{"compound": "ZrPt", "space_group": "Pmma", "system": "on the lattice of TiPt", "method": "HISS", "density of states within about 0.2 eV of the Fermi level [states/eV per atom]": 0.453, "mean Fermi velocity [10⁵ m/s]": 6.619}
{"compound": "Pt4Si3Ge", "space_group": "#6", "system": "[001] axis strained uniaxially by -3%", "method": "HISS+SOC", "density of states within about 0.2 eV of the Fermi level [states/eV per atom]": 0.180, "energy relative to the unstrained cell [meV/atom]": 8.828, "uniaxial stress, positive in tension [GPa]": -6.334}
{"compound": "MnPb4", "space_group": "Im-3m", "method": "LDA", "density of states within about 0.2 eV of the Fermi level [states/eV per atom]": 0.641, "spin polarisation near the Fermi level [%]": -7.92, "largest spin moment on one atom [μB]": 3.222}
{"compound": "V3Mo3Pd2", "space_group": "#155", "method": "optB88-vdW", "density of states within about 0.2 eV of the Fermi level [states/eV per atom]": 1.422}
{"compound": "Hf3NbCN3", "space_group": "P3m1", "method": "TPSS", "density of states within about 0.2 eV of the Fermi level [states/eV per atom]": 0.224}
{"compound": "Ti5Si", "space_group": "#155", "method": "TM", "density of states within about 0.2 eV of the Fermi level [states/eV per atom]": 0.893}
{"compound": "Sc2RuPt", "space_group": "#123", "method": "HSE06", "density of states within about 0.2 eV of the Fermi level [states/eV per atom]": 0.186, "shear modulus (Hill average) [GPa]": 81.20, "Young's modulus (Hill average) [GPa]": 207.7, "elastic constant C11 [GPa]": 284.3, "elastic constant C12 [GPa]": 96.98, "elastic constant C13 [GPa]": 87.24}
{"compound": "Cd2C3", "space_group": "#12", "system": "with the lattice vectors of Mg2C3", "method": "PBEsol", "density of states within about 0.2 eV of the Fermi level [states/eV per atom]": 0.120}
{"compound": "HfOs4Pt", "space_group": "#216", "method": "r2SCAN", "density of states within about 0.2 eV of the Fermi level [states/eV per atom]": 1.460}
{"compound": "Hf2TaCN2", "space_group": "#107", "method": "HSE06", "density of states within about 0.2 eV of the Fermi level [states/eV per atom]": 0.231}
{"compound": "Ba2Au2Sn", "space_group": "Immm", "method": "r2SCAN", "density of states within about 0.2 eV of the Fermi level [states/eV per atom]": 0.289}
{"compound": "Mo4AuC2As", "space_group": "#187", "system": "with the lattice vectors of Ta4AuC2As", "method": "r2SCAN", "density of states within about 0.2 eV of the Fermi level [states/eV per atom]": 0.625}